DFT results

amorphous indium-zinc oxide (1:5 In:Zn), In atom (bonded to 5 O; to 6 O without the defect; 2.51 Å from the defect) (the lower in coupling of 2 such) at an O vacancy (charge +2; the missing O was bonded to 3 In and 2 Zn; nearest metals In at 2.5 Å, In at 2.5 Å, Zn at 2.5 Å, In at 2.6 Å and Zn at 2.7 Å) by LAK on r2SCAN geometries (remark: such values missed their lab check, which had only other elements; a learned potential made the glass) => ¹¹⁵In NMR quadrupolar coupling parameter C_Q 105 MHz
amorphous indium-zinc oxide (2:1 In:Zn), In atom (bonded to 6 O; 3.28 Å from the defect) at an O vacancy (charge 0; the missing O was bonded to 3 In; nearest metals In at 1.7 Å, In at 1.8 Å, In at 2.8 Å, In at 3.3 Å and In at 3.7 Å) by LAK on r2SCAN geometries (remark: such values missed their lab check, which had only other elements; a learned potential made the glass) => ¹¹⁵In NMR quadrupolar coupling parameter C_Q -201 MHz